First-principles data

Q: What does HSE06 on r²SCAN geometries give for an O atom (bonded to 3 In and 1 Zn; 2.56 Å from the defect) at an O vacancy holding one H (charge -1; as H on metal; the missing O was bonded to 2 In and 1 Ga; nearest metals Zn at 1.5 Å, In at 1.9 Å, Zn at 2.1 Å, Zn at 2.6 Å and Ga at 3.0 Å) in a-InGaZnO₄ model prepared by cooling at 270 K/ps (remark: such values missed their lab check; a learned potential made the glass; metals trap two of the electrons, and in HSE06 such forms are almost never as stable as charge +1; includes a lasting rearrangement of the glass)?
A: The quadrupole coupling C_Q of ¹⁷O is 1.49 MHz.

Q: What does r²SCAN with semicore states give for an O atom (bonded to 2 In, 1 Ga and 1 Zn at 1.87 to 2.34 Å) in a-InGaZnO (In:Ga:Zn = 3:1:2) (melt-quench model no. 6, without defects) (remark: such values missed their lab check; a learned potential made the glass; the sign means little, as η is near 1)?
A: The quadrupole coupling C_Q of ¹⁷O is 2.29 MHz.